Simulation summary

crystal & symmetry & system & theory & remark & result \\
\hline
thermal ALD of Ni2Si on Ni-terminated δ-Ni2Si(100) (axes b < a < c) from NiCp2, then SiH4 & - & doses: 10 Pa for 2 s then 100 Pa for 10 s, with 5 s purges & a mean-field microkinetic model on r2SCAN+rVV10//rev-vdW-DF2 (worse than guessing on published processes) & this model missed its lab check; the model has no sink for the precursor's carbon, so any that stays limits growth; saturation is unsure, as dense layers rebuild the surface; no growth of Ni2Si, with solid SiC favoured; that may be false, as this functional puts deposition too far uphill & net number of Ni atoms deposited per unit area per cycle at 100 °C 0.00 atoms/nm²; net number of Si atoms deposited per unit area per cycle at 100 °C 0.00 atoms/nm²; net number of Ni atoms deposited per unit area per cycle at 300 °C 0.00 atoms/nm²; net number of Si atoms deposited per unit area per cycle at 300 °C 0.00 atoms/nm² \\
F-terminated Si(100)-(2×1), one F per dimer atom & - & etch step (*Si)2GeF2 + HF(g) → (*Si)GeF3 + *SiH (HF breaking the Ge-Si back bond; once the site has reacted with 1 F2; Ge in place of the reacting Si atom), 1.18 nm² surface cell & ωB97M-V//r2SCAN+rVV10 & not checked against measurements & pre-reaction adsorption energy, negative for a bound state -0.38 eV; energy change from the separated reactants to the product -0.30 eV \\
WSi2 & I4/mmm & Au migration by the vacancy mechanism, on Si's site, paired with a vacancy of Si & RPBE on r2SCAN geometries & not checked against measurements; may not be converged with the cell's size & E$_{b}$(solute–vacancy), with E$_{b}$ > 0 for attraction -0.16 eV \\
a-Al$_{2}$O$_{3}$ & - & one N2 molecule & transition-state theory on r2SCAN+rVV10 & not checked against measurements; a learned potential made the glass; for the intact gas, which may also react with the glass; uncertain by an order of magnitude or more; a real film may be far more permeable; in some cells a lower path may be missing, or the gas is partly an ion, which semilocal DFT favours, or one of the path's saddles is unconfirmed, so the barrier may be too low, or the gas only turns or shifts at the saddle & log10 of the permeability coefficient in mol/(m·s·Pa) at infinite dilution and 25 °C, median over 5 simulation cells -102.5; log10 of the permeability coefficient in mol/(m·s·Pa) at infinite dilution and 200 °C, median over 5 simulation cells -70.6; log10 of the permeability coefficient in mol/(m·s·Pa) at infinite dilution and 400 °C, median over 5 simulation cells -54.4 \\
3C-silicon carbide & - & interstitial N (N$_\text{i}$), each chemical potential set to the energy per atom of the pure element & r2SCAN with HSE06 band edges & a lower state may be missing; not checked against measurements & formation energy (E$_{F}$ = E$_{g}$/2) 4.17 eV; energetically most favorable charge state, Fermi level halfway between VBM and CBM 1 e \\
EtCOOH adsorbed on bare NiSi(010), in the setting Pnma, whose b is the shortest axis & - & coverage 0.89 × 10¹⁴ cm⁻², molecular state & r2SCAN+rVV10 & not checked against measurements; the thin slab distorts; the surface is metastable, as it has a lower form; at best metastable, as a reacted form is lower in r2SCAN+rVV10; a bond of the surface opens & E$_{ad}$ (negative values indicate attraction to the surface) -2.00 eV \\
Ti(NH$_{2}$)I$_{3}$* → Ti(NH)I$_{3}$* + H* on N/Ti-terminated TiN(100) & - & - & rev-vdW-DF2 & this method puts whole depositions too far uphill & Δ$_{r}$E for separately adsorbed species 0.73 eV \\
unsupported 7-cation-layer slab model of the (110) surface of cubic fluorite CeO$_{2}$ (Fm-3m) & - & no adsorbates & one-shot HSE06 on r2SCAN+rVV10 orbitals and geometries & this method missed its lab check; the k-mesh can miss a band edge & IP (bulk VBM, average of both sides) 6.03 eV \\
amorphous InGaZnO4 of low density (5.53 g/cm³) & - & In atom (with a share of the trapped electrons; neighbours O at 2.10, 2.11, 2.48 and 2.49 Å; H at 1.95 Å; nearest metal In at 2.77 Å; 1.43 Å from the defect) at an O vacancy holding one H (charge -1; as H on metal; the missing O was bonded to 2 In and 1 Ga; nearest metals In at 1.4 Å, In at 2.1 Å, Ga at 2.7 Å, Ga at 3.2 Å and Zn at 3.2 Å) & DFT-r2SCAN & such values missed their lab check, which had only other elements; a learned potential made the glass; it may ionize in a larger cell; metals trap two of the electrons, and in HSE06 such forms are almost never as stable as charge +1 & nuclear quadrupole interaction constant C_Q(¹¹⁵In) -280 MHz; η$_{Q}$ 0.57 \\
wurtzite GaN & P63mc & interstitial Mg, charge +2 & HSE06 (partly with r2SCAN force constants) + T-matrix & not checked against measurements; the defect's scattering is probably a little low; a weak resonance can come from the cell's size & phonon-scattering resonance frequency f$_{res}$ 7.8 THz \\
the gas-phase abstraction Ru(C6H6)(chd) + NH2 → Ru(cyclo[CH2CHCHCHCHCH])(C6H6) + NH3 & - & chd: 1,3-cyclohexadiene & PW6B95-D3(BJ)//ωB97X-D3(BJ) & the same calculation in ωB97M-V missed its lab check on transition metals' reaction enthalpies & reaction enthalpy ΔH$_{r}$ (298 K) -97.6 kJ mol⁻¹ \\
Al(N(CH3)2)Cl2 adsorbed on Al-terminated RuAl(100) & - & - & optB88-vdW//rev-vdW-DF2 & the same calculation in rev-vdW-DF2 missed its lab check on binding energies & harmonic ΔG$_{ads}$ at 200 °C, 10 Pa -1.48 eV; harmonic ΔG$_{ads}$ at 300 °C, 10 Pa -1.19 eV; harmonic ΔG$_{ads}$ at 400 °C, 10 Pa -0.89 eV \\
the reaction AlH(CH3)Cl* → AlHCl* + CH3* on Al-terminated Al3Ta(110) & - & - & optB88-vdW//rev-vdW-DF2 & the same calculation in rev-vdW-DF2 missed its lab check & reaction barrier measured from the adsorbed reactant 0.76 eV; transition-state energy referenced to the vapour-phase reactant -1.21 eV \\
surface reaction CNH_ads → NH_ads + C$_{ads}$ at the Al/Ir-terminated (110) surface of IrAl & - & - & harmonic transition-state theory on RPBE//rev-vdW-DF2 & - & log10(k$_{1}$/s⁻¹), forward step, T = 200 °C -13.1; log10(k$_{1}$/s⁻¹), forward step, T = 300 °C -8.8; log10(k$_{1}$/s⁻¹), forward step, T = 400 °C -5.8; log10 of the backward rate constant in site⁻¹ s⁻¹ at 300 °C and unit coverages 4.7 \\
vanadium interstitial in amorphous Ti$_{42}$C$_{17}$N$_{41}$ & - & relaxation started from the biggest holes in the network, averaged over sites & DFT-r2SCAN & not checked against measurements; a learned potential made the glass & E$_{sol}$ (ref. bulk V) -0.80 eV \\
Si-doped m-HfO$_{2}$ (space group P21/c), 3.12 cat.% Si, with uncompensated O vacancies at 1.56% of O sites & - & fully relaxed Hf$_{31}$SiO$_{63}$ supercell, one special quasi-random structure & r2SCAN+rVV10 & not checked against measurements & shortest pseudocubic lattice parameter 5.110 Å; intermediate pseudocubic lattice constant 5.157 Å; longest pseudocubic lattice parameter 5.289 Å \\